First-principles data

r2SCAN+rVV10 on r2SCAN geometries gives the recoil ejection of O from the surface of chlorinated monoclinic HfO2(-111), with 2.3 terminal Cl and 6.9 bridging Cl per nm² (kick 25° from the outward normal at a random open azimuth to the O atom, which has 3 O-Hf bonds to the surface and lies 2.20 Å below the highest atom, 1.31 nm² cell at 0 K) (remark: not checked against measurements) a frozen-geometry removal energy E_rem of neutral O of 9.35 eV.

DFT-r2SCAN gives the recoil ejection of H from the surface of Si(110), with one H on each top Si atom, then modified (added HCl: 1.6 per nm²) (kick along the outward normal to the H atom, which has 1 H-Si bond to the surface and lies 1.12 Å below the highest atom, 1.25 nm² cell at 0 K) (remark: this method missed its lab check on differences between elements' cohesive energies) a frozen-geometry removal energy E_rem of neutral H of 3.69 eV.

PBEsol on r2SCAN geometries gives the recoil ejection of AlF from the surface of rearranged form of amorphous Al2O3 with F, then modified (O replaced by 2 F: 1.8 per nm²) (outward-normal kick to the whole AlF group, 1 Al-O and 3 Al-F bonds to the surface, Al 1.46 Å below the highest atom, 1.11 nm² cell, 0 K) (remark: not checked against measurements; a learned potential made the glass) an energy cost of removing a neutral AlF group with both fragment and surface held rigid of 11.94 eV.